Calculations on an oxygen–zirconium divacancy (Va(O)–Va(Zr)) in ZrHfO₄ (Pc, no. 7) (O site, CN = 2 Hf + 1 Zr, ⟨d⟩ = 2.11 Å, M = 1 μB (q = +1) and 0 μB (q = 0), metastable geometry for q = 0) with r2SCAN (remark: such energies were too low in their lab check) yield a classical (Franck-Condon) emission energy for radiative electron capture at charge +1 of 2.21 eV.
With HISS, we obtain for As at the O position (As(O)) in wurtzite ZnO (P6₃mc, no. 186) (spin state with total moment 1 μB for defect charge +4 and 0 μB for defect charge +3) (remark: it has rearranged away from the named sites; one charge is never the lowest (negative U); the same atoms are lower as another defect; an unsure charge correction; such values missed their lab check) a classical (Franck-Condon) emission energy for radiative electron capture at charge +4 of 1.48 eV and a vertical photoionization energy for hole emission from charge state +4 of 1.98 eV.
Calculations on Bi on Ga's site in beta-Ga2O3 (C2/m) (on the Ga site with 6 O neighbours at a mean 2.00 Å, net spin 0 μB at charge +2 and 1 μB at charge +1) with HISS (remark: such values missed their lab check) yield a classical (Franck-Condon) emission energy for radiative electron capture at charge +2 of 1.24 eV and a vertical optical transition energy for electron ionization at q = +1 of 4.02 eV.
With HISS, we obtain for a defect pair of Ga at the Si position and vanadium at the Si position in 4H-SiC (P6₃mc, no. 186) (hk configuration on Si sites, total magnetic moment 0 μ_B for q = 0 and 1 μ_B for q = -1) (remark: such values missed their lab check) a classical (Franck-Condon) emission energy for radiative electron capture at charge 0 of 1.77 eV, a vertical optical transition energy for electron ionization at q = -1 of 2.57 eV, a classical (Franck-Condon) emission energy for radiative hole capture at charge -1 of 1.11 eV and a vertical photoionization energy for hole emission from charge state 0 of 1.91 eV.
Calculations on Se at the O position (Se(O)) in monoclinic ZrO₂ (P2₁/c, no. 14) (oxygen site having 3 zirconium neighbours, mean distance 2.09 Å, excess of spin-up over spin-down worth 0 μB at charge +8 and 1 μB at charge +7) with HISS (remark: it has rearranged away from the named sites; one charge is never the lowest (negative U); an unsure charge correction; such values missed their lab check) yield a classical (Franck-Condon) emission energy for radiative electron capture at charge +8 of 2.01 eV.
Calculations on Al on Hf's site next to a vacancy of O in monoclinic HfO2 (P21/c) (on the O site with 3 Hf neighbours at a mean 2.08 Å, net spin 0 μB at charge +1 and 1 μB at charge 0) with HSE06 (remark: the host also self-traps holes; such energies were too low in their lab check) yield a classical (Franck-Condon) emission energy for radiative hole capture at charge 0 of 3.10 eV and a vertical photoionization energy for hole emission from charge state +1 of 5.43 eV.